DFT results

Compound  Symmetry  System  Functional  Remark  Result  experimental value
cubic Zn$_{2}$PdHf  F$\bar{4}$3m, no. 216  -  WC  -  formation energy -0.46 eV/atom  -
orthorhombic TlAgTe  Cmcm, no. 63  -  optB86b-vdW  doubtful: it includes the strain energy of another functional's geometry  formation energy -0.17 eV/atom  TlAgTe (Pnma): formation enthalpy = -62.8 kJ/mol (298 K, EMF)
orthorhombic Cu$_{5}$Pd$_{3}$  Cmmm, no. 65  uniaxial strain ε = +0.8% along [001]  GGA-PBEsol  -  V/N 12.7 Å3/atom  -
tetragonal Pb$_{3}$GeSe$_{4}$  P4/mmm, no. 123  -  MS-B86bl  -  V/N 28.0 Å3/atom  -